Simulation summary

Tl2GaCrCl6 (P-1); r2SCAN+U+rVV10; net magnetic moment μ 0.0 μB/atom
MnSbO₆P (Pbcn, No. 60); r2SCAN+U; net magnetic moment μ 0.0 μB/atom
Cu2MnBr6 (C2/c); r2SCAN+U+rVV10; net magnetic moment μ 0.3 μB/atom
Fe₄CaB₄ (P4₂/n, No. 86); r2SCAN meta-GGA; net magnetic moment μ 0.0 μB/atom
Ir₃Bi₇O₁₈ (Cm, No. 8); r2SCAN meta-GGA; net magnetic moment μ 0.0 μB/atom
Np₂UK₂Se₆ (C2/m, No. 12); r2SCAN+rVV10; net magnetic moment μ 0.0 μB/atom
CoMnLaGe₂ (I4̄m2, No. 119); r2SCAN meta-GGA; net magnetic moment μ 0.0 μB/atom
WO₅As (C2/c, No. 15); r2SCAN+U; net magnetic moment μ 0.0 μB/atom
InPd₆Cr (P4/mmm, No. 123); r2SCAN meta-GGA; net magnetic moment μ 0.0 μB/atom
Pu₂GaBa₃O₉ (P3̄m1, No. 164); r2SCAN meta-GGA; net magnetic moment μ 0.5 μB/atom
K4MnMo3O12 (P-1); r2SCAN+U; net magnetic moment μ 0.0 μB/atom
Sc₄AsO₂ (Cccm, No. 66); r2SCAN meta-GGA; net magnetic moment μ 0.0 μB/atom